Simulation summary

According to PBEsol+DMFT, Ti5VSn2O2 (Amm2) (at 9 gigapascals) has a largest persistent d-electron local moment in the paramagnet of 0.452 Bohr magnetons, a maximum equal-time d-shell moment of 1.945 Bohr magnetons and a quasi-particle mass in units of the bare band mass of 1.326.
According to PBEsol+DMFT, Mn2Fe2Al7 (C2/m) has a largest persistent d-electron local moment in the paramagnet of 1.785 Bohr magnetons and a maximum equal-time d-shell moment of 2.508 Bohr magnetons.